{"compound": "Cd2 Se1 Te1", "space_group": "I-42d, No. 122", "method": "r2SCAN+rVV10", "ionisation energy of a hydrogen-like donor [meV]": 11.8, "effective Bohr radius of a hydrogenic donor [Å]": 59.1, "static permittivity ε_s in the screened Coulomb potential of a point charge": 10.3}
{"compound": "Al3 Au2 Pb1", "space_group": "P-3m1, No. 164", "method": "r2SCAN", "atomic volume [A^3/atom]": 21}
{"compound": "Li1 Mn1 Pd2", "space_group": "Fm-3m, No. 225", "method": "r2SCAN", "ρ [g/cm3]": 8.08, "E_hull (compound itself excluded from the hull) [meV/atom]": 6, "cohesive energy per atom [eV per atom]": 3.73, "DOS(E_F) [per eV per atom]": 0.22}
{"compound": "Al1 Li1 Mg4 Te8 Zn2", "space_group": "I-4m2, No. 119", "method": "HSE06", "calculated energy gap including spin-orbit interaction [eV]": 1.72}
{"compound": "Bi1 C2 Hf1 Ti2", "space_group": "P6_3/mmc, No. 194", "system": "(0001)-oriented surface", "method": "r2SCAN", "surface formation energy [J/m²]": 0.6}
{"compound": "Bi3 Sr1 Te4", "space_group": "Pm-3m, No. 221", "method": "r2SCAN+rVV10", "E_f [eV per atom]": -0.5}
{"compound": "H1 O3 Sb1", "space_group": "P-1, No. 2", "method": "HSE06", "calculated E_g^dir [eV]": 3.73}
{"compound": "B1 Ge15 Nb31 W1", "space_group": "Cm, No. 8", "method": "r2SCAN", "bulk modulus [GPa]": 191}
{"compound": "Eu2Hf7N11", "space_group": "C2/m", "method": "r2SCAN", "E_f [eV per atom]": -1.8}
{"compound": "perovskite CeFeO3", "method": "r2SCAN+U", "largest site-resolved magnetic moment [μB]": 3.57, "volume magnetization μ_0M [T]": 0.00, "E(lowest non-FM order) − E(FM) [meV per magnetic atom]": -50}
{"compound": "Mn6 Na1 O18 Sr5", "space_group": "Cmc2_1, No. 36", "method": "r2SCAN", "remark": "the magnetic order is undecided", "net spin moment [μ_B/atom]": 0.0}
{"compound": "beryllium diphosphide (BeP2)", "space_group": "C2/c, No. 15", "system": "(11-1)-oriented surface", "method": "band alignment in G0W0 (on r2SCAN's bands)", "E_vac − E_VBM at the G0W0 level [eV]": 5.86, "G0W0 electron affinity of the most stable surface [eV]": 4.08}
{"compound": "As1 K3 S11 Sm4 Sr5", "space_group": "Pmma, No. 51", "method": "r2SCAN+rVV10", "E_f [eV per atom]": -2.2}
{"compound": "S10 Se7 Ta43", "space_group": "C2/m, No. 12", "method": "r2SCAN+rVV10", "net spin moment [μ_B/atom]": 0.0}
{"compound": "Co20 Lu1 Mn18 Th1", "space_group": "I4/m, No. 87", "method": "r2SCAN", "largest site-resolved magnetic moment [μB]": 3.26, "volume magnetization μ_0M [T]": 1.89, "absolute value of the spin polarization at E_F [%]": 96, "E(lowest non-FM order) − E(FM) [meV per magnetic atom]": 43}
{"compound": "Zn4AlAsS4", "space_group": "I-4", "method": "r2SCAN", "ρ [g/cm3]": 4.02, "E_hull (compound itself excluded from the hull) [meV/atom]": 29, "cohesive energy per atom [eV per atom]": 3.30}
{"compound": "Ba1 Li1 Sb1", "space_group": "P6_3/mmc, No. 194", "method": "G₀W₀@r2SCAN (with r2SCAN's spin-orbit coupling added)", "calculated G0W0+SOC direct band gap [eV]": 1.65, "smallest vertical gap minus band gap by single-shot GW including spin-orbit effects [eV]": 0.19}
{"compound": "As1 Cu1 Sc2", "space_group": "Cmcm, No. 63", "method": "r2SCAN", "bulk modulus [GPa]": 82}
{"compound": "rock-salt silver monoiodide", "method": "HSE06+D3", "calculated bandgap energy [eV]": 1.6, "measured": "AgI (phase not stated): band gap 2.8 eV (298 K)"}
{"compound": "Al1 Ca1 Ge1 La1 N4", "space_group": "I-4, No. 82", "method": "HSE06", "calculated E_g^dir [eV]": 4.31, "calculated energy gap including spin-orbit interaction [eV]": 4.08, "ρ [g/cm3]": 5.14, "E_hull (compound itself excluded from the hull) [meV/atom]": 74}
{"compound": "β-thorium(IV) silicate", "system": "(110)-oriented surface", "method": "r2SCAN", "E_vac − E_VBM [eV]": 7.2}
{"compound": "Al5 O12 Sc3", "space_group": "Ia-3d, No. 230", "system": "hydrogen interstitial (H_i)", "method": "r2SCAN", "binding energy for single-H insertion [eV]": -2.57, "excess volume of the cell with one added H atom over the pristine cell [Å3]": 5.4, "difference in total cell magnetic moment (with minus without one interstitial H atom) [μB]": 0.45}
{"compound": "Mo2 O4 Zn1", "space_group": "C2/c, No. 15", "system": "(100)-oriented surface, against: water", "method": "band alignment (HSE06, as a correction to r2SCAN+U)", "CBM energy above the H⁺/H₂ level at pH 7 (HSE06) [eV]": 1.74, "depth of the valence band edge below the water oxidation level at pH 7 with the HSE06 hybrid functional [eV]": -1.08, "limiting driving force for water splitting at pH 7 (HSE06) [eV]": -1.08}
{"compound": "Hf1 Lu2 S6 Sn1", "space_group": "Fdd2, No. 43", "system": "(110)-oriented surface", "method": "r2SCAN+rVV10", "surface formation energy [J/m²]": 0.6}